Calculated properties

DFT (r2SCAN) run on SrLa2Ga4 (Immm) finished: unscreened plasma energy of the conduction electrons = 2.17 eV, lowest bare plasma energy over all polarisations = 1.71 eV, lowest plasmon energy ħω_pl = 12.15 eV, solar absorptance of an opaque sample = 48 %, fraction of daylight transmitted by a 10-nm-thick film = 25 %, width of the hyperbolic region = 0.00 eV
DFT (r2SCAN) run on CaY2Rh3 (P4/mmm) finished: unscreened plasma energy of the conduction electrons = 5.43 eV, lowest bare plasma energy over all polarisations = 5.32 eV, lowest plasmon energy ħω_pl = 10.44 eV, plasmonic quality factor −ε_1/ε_2 at 633 nm = 0.55, solar absorptance of an opaque sample = 38 %, fraction of daylight transmitted by a 10-nm-thick film = 45 %
DFT (r2SCAN) run on Zr5Bi (Cmmm) finished: unscreened plasma energy of the conduction electrons = 2.96 eV, lowest bare plasma energy over all polarisations = 2.69 eV, lowest plasmon energy ħω_pl = 16.42 eV, solar absorptance of an opaque sample = 41 %, fraction of daylight transmitted by a 10-nm-thick film = 21 %, width of the hyperbolic region = 0.00 eV
DFT (r2SCAN) run on MgTi (P4/nmm) finished: unscreened plasma energy of the conduction electrons = 3.56 eV, lowest bare plasma energy over all polarisations = 2.61 eV, lowest plasmon energy ħω_pl = 12.49 eV, plasmonic quality factor −ε_1/ε_2 at 633 nm = 0.03, solar absorptance of an opaque sample = 36 %, fraction of daylight transmitted by a 10-nm-thick film = 14 %
r²SCAN+rVV10 run on AgSb (Cmcm) finished: unscreened plasma energy of the conduction electrons = 7.16 eV, lowest bare plasma energy over all polarisations = 5.36 eV, lowest plasmon energy ħω_pl = 12.34 eV, plasmonic quality factor −ε_1/ε_2 at 633 nm = 0.50, solar absorptance of an opaque sample = 25 %, fraction of daylight transmitted by a 10-nm-thick film = 23 %
DFT (r2SCAN) run on La2Ni3RuGa4 (P-4m2) finished: unscreened plasma energy of the conduction electrons = 3.62 eV, lowest bare plasma energy over all polarisations = 2.61 eV, lowest plasmon energy ħω_pl = 13.45 eV, plasmonic quality factor −ε_1/ε_2 at 633 nm = 0.26, solar absorptance of an opaque sample = 38 %, fraction of daylight transmitted by a 10-nm-thick film = 26 %
DFT (r2SCAN) run on Sc5CAs2 (Pbam) finished: unscreened plasma energy of the conduction electrons = 2.13 eV, lowest bare plasma energy over all polarisations = 1.46 eV, lowest plasmon energy ħω_pl = 16.87 eV, solar absorptance of an opaque sample = 57 %, fraction of daylight transmitted by a 10-nm-thick film = 50 %, width of the hyperbolic region = 0.00 eV
DFT (r2SCAN) run on Zr2V3Fe (R-3m) finished: unscreened plasma energy of the conduction electrons = 3.51 eV, lowest bare plasma energy over all polarisations = 3.41 eV, lowest plasmon energy ħω_pl = 9.55 eV, plasmonic quality factor −ε_1/ε_2 at 633 nm = 0.18, solar absorptance of an opaque sample = 37 %, fraction of daylight transmitted by a 10-nm-thick film = 16 %
DFT (r2SCAN) run on CaHfZn2 (P4/mmm) finished: unscreened plasma energy of the conduction electrons = 3.94 eV, lowest bare plasma energy over all polarisations = 2.41 eV, lowest plasmon energy ħω_pl = 13.36 eV, solar absorptance of an opaque sample = 45 %, fraction of daylight transmitted by a 10-nm-thick film = 24 %, width of the hyperbolic region = 0.09 eV
DFT (r2SCAN) run on HfCoPtZn (F-43m) finished: unscreened plasma energy of the conduction electrons = 3.90 eV, lowest plasmon energy ħω_pl = 14.81 eV, solar absorptance of an opaque sample = 48 %, fraction of daylight transmitted by a 10-nm-thick film = 25 %, average imaginary part of the interband relative permittivity (800–2500 nm) = 24
DFT (r2SCAN) run on Sc5HfIr6 (Immm) finished: unscreened plasma energy of the conduction electrons = 5.15 eV, lowest bare plasma energy over all polarisations = 3.13 eV, lowest plasmon energy ħω_pl = 13.05 eV, plasmonic quality factor −ε_1/ε_2 at 633 nm = 0.47, solar absorptance of an opaque sample = 41 %, fraction of daylight transmitted by a 10-nm-thick film = 41 %
DFT (r2SCAN) run on PrMgRh (Pnma) finished: unscreened plasma energy of the conduction electrons = 3.54 eV, lowest bare plasma energy over all polarisations = 2.97 eV, lowest plasmon energy ħω_pl = 12.01 eV, solar absorptance of an opaque sample = 40 %, fraction of daylight transmitted by a 10-nm-thick film = 20 %, width of the hyperbolic region = 0.00 eV
DFT (r2SCAN) run on Co2FeAl (P4/mmm) finished: unscreened plasma energy of the conduction electrons = 4.59 eV, lowest bare plasma energy over all polarisations = 4.53 eV, lowest plasmon energy ħω_pl = 17.84 eV, solar absorptance of an opaque sample = 44 %, fraction of daylight transmitted by a 10-nm-thick film = 18 %, width of the hyperbolic region = 0.00 eV
DFT (r2SCAN) run on La2Ag6Zn (P-3m1) finished: unscreened plasma energy of the conduction electrons = 4.27 eV, lowest bare plasma energy over all polarisations = 4.11 eV, lowest plasmon energy ħω_pl = 9.90 eV, plasmonic quality factor −ε_1/ε_2 at 633 nm = 1.1, solar absorptance of an opaque sample = 33 %, fraction of daylight transmitted by a 10-nm-thick film = 38 %
r²SCAN+rVV10 run on LaSnSb2 (P4/mmm) finished: unscreened plasma energy of the conduction electrons = 6.90 eV, lowest bare plasma energy over all polarisations = 6.07 eV, lowest plasmon energy ħω_pl = 14.20 eV, plasmonic quality factor −ε_1/ε_2 at 633 nm = 0.52, solar absorptance of an opaque sample = 27 %, fraction of daylight transmitted by a 10-nm-thick film = 22 %
DFT (r2SCAN) run on Nb5B2Sb (I4/mcm) finished: unscreened plasma energy of the conduction electrons = 2.81 eV, lowest bare plasma energy over all polarisations = 2.48 eV, lowest plasmon energy ħω_pl = 20.40 eV, solar absorptance of an opaque sample = 44 %, fraction of daylight transmitted by a 10-nm-thick film = 22 %, width of the hyperbolic region = 0.00 eV